Simulation summary

DFT-r2SCAN predicts that NaAlSe2 (I-42d) has an electronic permittivity of 4.31, a lowest optical vibration at Γ of 63 cm⁻¹, a highest vibration at Γ, with the longitudinal shift of 415 cm⁻¹ and a mean frequency of the polar vibrations of 143 cm⁻¹.
DFT-r2SCAN gives cesium heptafluorotungstate(VI) (CsWF7) (Pa-3) an electronic permittivity of 2.25, a lowest optical vibration at Γ of 25 cm⁻¹ and a highest vibration at Γ, with the longitudinal shift of 698 cm⁻¹.
DFT-r2SCAN predicts that Zr(SCN)2Cl2 (P-1) has an electronic permittivity of 3.97.
DFT-r2SCAN predicts that ScSbO3 (R-3) has an electronic permittivity of 3.98.
DFT-r2SCAN predicts that elpasolite Cs2KGaF6 has an electronic permittivity of 2.22, a lowest optical vibration at Γ of 69 cm⁻¹, a highest vibration at Γ, with the longitudinal shift of 523 cm⁻¹ and a mean frequency of the polar vibrations of 112 cm⁻¹.
DFT-r2SCAN gives montroydite (mercury monoxide) (Pnma) an electronic permittivity of 5.73.
DFT-r2SCAN gives monoclinic Rb2KLuF6 an electronic permittivity of 2.01, a lowest optical vibration at Γ of 37 cm⁻¹ and a highest vibration at Γ, with the longitudinal shift of 482 cm⁻¹.
DFT-r2SCAN predicts that SrTiN2 (P4/nmm) has an electronic permittivity of 7.25, a lowest optical vibration at Γ of 113 cm⁻¹ and a highest vibration at Γ, with the longitudinal shift of 848 cm⁻¹.
DFT-r2SCAN predicts that dirubidium tungstate (Rb2WO4) (C2/m) has an electronic permittivity of 2.54, a lowest optical vibration at Γ of 38 cm⁻¹ and a highest vibration at Γ, with the longitudinal shift of 938 cm⁻¹.
DFT-r2SCAN predicts that Sr2CdMoO6 (C2/m) has an electronic permittivity of 4.72, a lowest optical vibration at Γ of 70 cm⁻¹ and a highest vibration at Γ, with the longitudinal shift of 796 cm⁻¹.
DFT-r2SCAN gives monoclinic dilithium carbonate an electronic permittivity of 2.34, a lowest optical vibration of 97 cm⁻¹, a highest vibration at Γ, with the longitudinal shift of 1624 cm⁻¹ and a polar coupling factor 1/ε∞ − 1/ε0 of 0.237.
DFT-r2SCAN gives KAuSe (Cmcm) an electronic permittivity of 4.63, a lowest optical vibration at Γ of 20 cm⁻¹ and a highest vibration at Γ, with the longitudinal shift of 240 cm⁻¹.